Calculated properties

* TiCrC2 (11-20) (No. 166), 7.3 Å film: r2SCAN (remark: doubtful: it includes the strain energy of another functional's geometry) surface energy 2.97 J/m2
* rock-salt InN (Fm-3m): PBEsol density 8.511 g/cm³, mean distance from In to its 6 nearest neighbours 2.325 Å [measured: InN (hexagonal, P63mc): density = 6.88 g/cm³ (298 K)]
* molybdenum disulphide, S-site P in a sheet, 7.14% P: HSE06 calculated widest gap near the Fermi level 1.743 eV, calculated gap between filled and empty levels 0.487 eV, net spin moment of the cell 1 μB, largest spin moment on one atom 0.222 μB
* half-Heusler VFeSb (110), 10.1 Å film: PBEsol (remark: doubtful) calculated band gap 0.00 eV
* ordered Zr0.5Ti0.5O2 (No. 26), neutral Ti vacancy defect, 24-atom cell, from the pure elements: r2SCAN (remark: doubtful: it includes the strain energy of another functional's geometry) formation energy 16.26 eV
* elemental silver (111), 12.0 Å film: BLYP work function 4.13 eV [measured: work function = 4.46 eV (single crystal, (111) face)]
* MgCl2 (Pmma), sheet, 3 layers: LDA ionization potential 7.73 eV
* W2MoGe2Si4 (Imm2), (010) surface, 9.8 Å film: PET-OMAD-S (machine-learned potential) surface energy 2.38 J/m2